| crystal | symmetry | system | theory | E_surf [J/m²] |
|---|---|---|---|---|
| NaInSb4 (010) surface | F222 | - | r²SCAN+rVV10 | 0.30 |
| Fe3Pd (110) surface | Fm-3m | - | r2SCAN | 2.01 |
| ilmenite (iron titanium trioxide) | - | (10-17) facet | r2SCAN | 0.84 |
| Ba4O3 (0001) surface | R-3m | - | r²SCAN+rVV10 | 0.56 |
| PdF2-type nickel difluoride (221) surface | Pa-3 | - | r2SCAN | 0.91 |
| CsK8Br | R3m | (10-14) surface | r²SCAN+rVV10 | 0.15 |
| trizinc tellurate (Zn3TeO6) | R-3 | (12-32) facet | r2SCAN | 1.05 |
| MgV2B6 | R-3m | (01-12) surface | r2SCAN | 2.83 |
| Ga3OCl5 (10-2) surface | P21/c | - | r²SCAN+rVV10 | 0.12 |
| Cs7O2I3 (111) surface | Cmmm | - | r²SCAN+rVV10 | 0.26 |
| TaNb6Al (41-50) surface | R-3m | - | r2SCAN | 2.47 |
| FeAlN2 (210) surface | Pna21 | - | r2SCAN | 2.06 |